{"compound": "LuMoO4Br", "space_group": "P-1", "system": "uniaxial strain ∥ [001]: +1.6%", "method": "GGA-PBEsol", "calculated band gap [eV]": 2.05}
{"compound": "SnHfO3", "space_group": "P21/m", "method": "TPSS", "mean electron effective mass [m_e]": 1.11}